Simulation summary

When a neutral In vacancy (site 1 of 5) in tetragonal In₁₂SnBi₃ (P4/mmm, tetragonal) (32-atom simulation cell) is calculated with DFT (r2SCAN) (remark: doubtful: it relaxed to a cell whose proportions differ from the given one's by over 8%), the density of states within about 0.4 eV of the Fermi level is 0.431 states/eV per atom.